* K3GaH6 in Fm-3m: SG4 cell volume per atom 15 Å³/atom
* gray arsenic, sheet, 4-layer-thick film: r2SCAN+D3(BJ) mean nearest-neighbour distance 2.499 Å, average spacing between adjacent layers 3.691 Å